DFT results

crystal & symmetry & case & theory & remark & result \\
\hline
orthorhombic Hf$_2$ZnN & Cmcm & - & DFT-r2SCAN & - & B$_0$ 164 GPa \\
ThCr2Si2-type LaCo$_2$Si$_2$ & - & (001) surface plane & DFT-r2SCAN & - & E$_{vac}$ − E$_F$ 1.76 eV \\
trigonal MoTeS & P-3m1 & - & r²SCAN's bands fitted to HSE06's (with spin-orbit coupling) & - & E$_g$ of the adopted band structure in HSE06 with spin-orbit interaction 0.52 eV \\
orthorhombic Gd$_3$CuO$_6$ & Cmmm & - & r²SCAN+U & the magnetic order is undecided & net magnetic moment μ 0.70 μ_B/atom \\
Sc8C2N3 & C2/m & - & DFT-r2SCAN & - & net magnetic moment μ 0.00 μ_B/atom \\
Sb3AsS6 & Pmc21 & - & r²SCAN with independent particles and HSE06's gap, at long wavelengths & - & Δn(ω→0) in the IPA 0.688; zero-frequency IPA refractive index n(0) 3.62 \\
triclinic K$_2$Mg$_3$Ge$_5$O$_{14}$ & P-1 & NM calculation & r²SCAN+U & - & modulus of rigidity 50.4 GPa; E 127 GPa \\
tetragonal Li$_2$MgIn$_8$ & P4/mmm & - & DFT-r2SCAN & - & atomic volume 24.0 Å³/atom \\
tetragonal CaPd$_4$Au$_8$ & I4/mmm & - & DFT-r2SCAN & - & atomic volume 18.2 Å³/atom \\
stannite Ag$_2$ZnSnS$_4$ & - & temperature: 300, grain: 20, mass of: Ag, mass: 63.5 & Boltzmann equation in r²SCAN, with Ag's mass set to 63.5 & - & direction-averaged κ$_L$ (20 nm grains, 300 K, r²SCAN phonon BTE, one element's mass changed) 0.87 W/mK \\
trigonal Bi$_2$Sn$_2$Te$_5$ & P-3m1 & - & r²SCAN+rVV10 & - & computed E$_g$^dir 0.58 eV \\
La3Ga3Al2SnO14 & P321 & - & r²SCANh, of the electrons alone, at long wavelengths & - & refractive index anisotropy (Δn) 0.001; refractive index 1.875 \\
tetragonal Zr$_5$Te$_4$ & I4/m & (210) surface plane & DFT-r2SCAN & - & E$_{vac}$ − E$_F$ 3.51 eV \\
InGe3C3N & Pm & (001) surface & DFT-r2SCAN & may be polar & γ$_{surf}$ 1.80 J/m² \\
BiTh2N2 & I4/mmm & - & DFT-r2SCAN & - & B$_0$ 73 GPa \\
trigonal GeSi$_3$O$_8$ & P3$_2$21 & - & DFT-r2SCAN & - & phonon mean-free-path at a normalised accumulated thermal conductivity of 0.5 at room temperature (Peierls–Boltzmann equation, r²SCAN) 59.9 nm; κ$_L$ (avg., isotopically pure, 300 K, r2SCAN-BTE) 5.16 W/mK; four-phonon (4ph) share of scattering among the phonons responsible for heat transport at room temperature from the Peierls–Boltzmann equation in r2SCAN 22.0 % \\